DFT results

GGA-PBE run on Al3N2P (Imm2), neutral N vacancy, 30-atom cell finished: average outward relaxation of the first-neighbor shell around the defect = 0.015 Å, largest atomic shift in the host crystal = 0.197 Å
r²SCAN run on Al3As2Sb (I-4m2), neutral As-on-Sb antisite, 30-atom cell finished: average outward relaxation of the first-neighbor shell around the defect = -0.145 Å, largest atomic shift in the host crystal = 0.146 Å
r²SCAN run on WTi3C4 (R-3m), neutral C vacancy (next to 3 Ti and 3 W), periodic cell with 32 atoms finished: average outward relaxation of the first-neighbor shell around the defect = 0.065 Å, largest atomic shift in the host crystal = 0.075 Å
rev-vdW-DF2 run on theophrastite (H2NiO2), neutral H vacancy, biaxially strained by +0.75% in the (0001) plane, cell of 45 atoms finished: average outward relaxation of the first-neighbor shell around the defect = 0.046 Å, largest atomic shift in the host crystal = 0.442 Å
GGA-PBE run on AuCuSnBi (P3m1), neutral Au vacancy, periodic cell with 36 atoms finished: average outward relaxation of the first-neighbor shell around the defect = -0.069 Å, largest atomic shift in the host crystal = 0.141 Å
GGA-PBEsol run on In2AlP3 (P3m1), neutral Al vacancy, periodic cell with 24 atoms finished: average outward relaxation of the first-neighbor shell around the defect = -0.134 Å, largest atomic shift in the host crystal = 0.469 Å
r2SCAN+D3(BJ) run on SnPtS2Se2 (P2/m), neutral Se vacancy, periodic cell with 24 atoms finished: average outward relaxation of the first-neighbor shell around the defect = 0.071 Å, largest atomic shift in the host crystal = 0.238 Å
GGA-PBEsol run on ZnCo2S4 (Fd-3m), neutral S vacancy, 28-atom cell finished: average outward relaxation of the first-neighbor shell around the defect = 0.057 Å, largest atomic shift in the host crystal = 0.177 Å